Simulation summary

## Ra2TiPoO6 (Imm2)
DD-r2SCANH with spin-orbit coupling results
difference between the lowest direct and fundamental band gaps (E_dir − Eg) in DD-r2SCANH: 0.02 eV

## MgCu2Si2 (I4/mmm)
r2SCAN results
V/N: 14.9 Å^3/atom